Calculated properties

## CaIr2O6 (P-31m), (11-20) surface, 10.5 Å film
r²SCAN results
ionization energy: 5.7 eV

## α-zirconium diiodide (P2_1/m, No. 11), isolated sheet, 2L
r²SCAN results
ionization energy: 4.2 eV